{"compound": "CdNi(TeO3)2", "space_group": "P1", "method": "r2SCAN+U", "net moment [μB/atom]": 0.00}
{"compound": "UH2Te", "space_group": "Pmmn", "method": "r²SCAN", "distance to the next valence band of its spin [eV]": 0.12}
{"compound": "ScMg2Ga3", "space_group": "P4/mmm", "method": "r²SCAN", "volume [Å³/atom]": 18.5}
{"compound": "PdAu6Zn2", "space_group": "C2/m", "method": "r²SCAN", "electrons per atom (filled shells, Pd 4d)": 9.5, "band centre from the Fermi level (filled shells, Pd 4d) [eV]": -2.27, "electrons per atom (filled shells, Au 5d)": 9.8, "band centre from the Fermi level (filled shells, Au 5d) [eV]": -4.58, "electrons per atom (filled shells, Zn 3d)": 10, "band centre from the Fermi level (filled shells, Zn 3d) [eV]": -7.79}